Calculated properties

Mn2Co2NiIrGa2 in P-4m2 | r2SCAN (remark: metallic, and in good metals electrons carry most of the heat) | Pugh's ductility index (B/G): 2.08 | speed of longitudinal sound waves: 5.47 km s⁻¹ | transverse wave speed c_T: 2.96 km s⁻¹ | mean sound speed: 3.30 km s⁻¹ | Debye characteristic temperature: 426 K | minimum lattice thermal conductivity κ_min: 1.2 W/(m K)
MnTaO4 in C2/m | r2SCAN+U | Pugh's ductility index (B/G): 2.68 | speed of longitudinal sound waves: 6.37 km s⁻¹ | transverse wave speed c_T: 3.18 km s⁻¹ | mean sound speed: 3.57 km s⁻¹ | Debye characteristic temperature: 454 K | minimum lattice thermal conductivity κ_min: 1.3 W/(m K)
ZrNb2B6 in P6/mmm | r2SCAN (remark: metallic, and in good metals electrons carry most of the heat) | Pugh's ductility index (B/G): 1.26 | speed of longitudinal sound waves: 9.28 km s⁻¹ | transverse wave speed c_T: 5.76 km s⁻¹ | mean sound speed: 6.35 km s⁻¹ | Debye characteristic temperature: 891 K | minimum lattice thermal conductivity κ_min: 2.6 W/(m K)
La2RuRhP2O2 in P-4m2 | r2SCAN (remark: metallic, and in good metals electrons carry most of the heat) | Pugh's ductility index (B/G): 1.89 | speed of longitudinal sound waves: 5.37 km s⁻¹ | transverse wave speed c_T: 2.99 km s⁻¹ | mean sound speed: 3.33 km s⁻¹ | Debye characteristic temperature: 383 K | minimum lattice thermal conductivity κ_min: 0.94 W/(m K)
Zr2MoAl3 in R-3m | r2SCAN (remark: metallic, and in good metals electrons carry most of the heat) | Pugh's ductility index (B/G): 1.61 | speed of longitudinal sound waves: 6.74 km s⁻¹ | transverse wave speed c_T: 3.92 km s⁻¹ | mean sound speed: 4.35 km s⁻¹ | Debye characteristic temperature: 496 K | minimum lattice thermal conductivity κ_min: 1.2 W/(m K)
ScNi2Zn in Fm-3m | r2SCAN (remark: metallic, and in good metals electrons carry most of the heat) | Pugh's ductility index (B/G): 4.28 | speed of longitudinal sound waves: 5.06 km s⁻¹ | transverse wave speed c_T: 2.14 km s⁻¹ | mean sound speed: 2.42 km s⁻¹ | Debye characteristic temperature: 303 K | minimum lattice thermal conductivity κ_min: 0.92 W/(m K)
RbAcTa2O7 in P4/mmm | r2SCAN | Pugh's ductility index (B/G): 2.90 | speed of longitudinal sound waves: 4.11 km s⁻¹ | transverse wave speed c_T: 2.00 km s⁻¹ | mean sound speed: 2.24 km s⁻¹ | Debye characteristic temperature: 267 K | minimum lattice thermal conductivity κ_min: 0.72 W/(m K)
MnPd2Cu in Fm-3m | r2SCAN (remark: metallic, and in good metals electrons carry most of the heat) | Pugh's ductility index (B/G): 2.99 | speed of longitudinal sound waves: 4.79 km s⁻¹ | transverse wave speed c_T: 2.30 km s⁻¹ | mean sound speed: 2.59 km s⁻¹ | Debye characteristic temperature: 320 K | minimum lattice thermal conductivity κ_min: 0.90 W/(m K)
Y6FeTe2 in P-62m | r2SCAN+rVV10 (remark: metallic, and in good metals electrons carry most of the heat) | Pugh's ductility index (B/G): 1.91 | speed of longitudinal sound waves: 4.15 km s⁻¹ | transverse wave speed c_T: 2.31 km s⁻¹ | mean sound speed: 2.57 km s⁻¹ | Debye characteristic temperature: 255 K | minimum lattice thermal conductivity κ_min: 0.54 W/(m K)
C8H14N4O4S2Zn in C2/c | r2SCAN+rVV10 | Pugh's ductility index (B/G): 1.91 | speed of longitudinal sound waves: 3.98 km s⁻¹ | transverse wave speed c_T: 2.21 km s⁻¹ | mean sound speed: 2.46 km s⁻¹ | Debye characteristic temperature: 333 K | minimum lattice thermal conductivity κ_min: 0.97 W/(m K)
Ba2Pd2Pt in Immm | r2SCAN (remark: metallic, and in good metals electrons carry most of the heat) | Pugh's ductility index (B/G): 3.07 | speed of longitudinal sound waves: 3.20 km s⁻¹ | transverse wave speed c_T: 1.53 km s⁻¹ | mean sound speed: 1.72 km s⁻¹ | Debye characteristic temperature: 174 K | minimum lattice thermal conductivity κ_min: 0.40 W/(m K)
MgSiP2 in Pna21 | r2SCAN | Pugh's ductility index (B/G): 2.11 | speed of longitudinal sound waves: 7.52 km s⁻¹ | transverse wave speed c_T: 4.05 km s⁻¹ | mean sound speed: 4.53 km s⁻¹ | Debye characteristic temperature: 489 K | minimum lattice thermal conductivity κ_min: 1.1 W/(m K)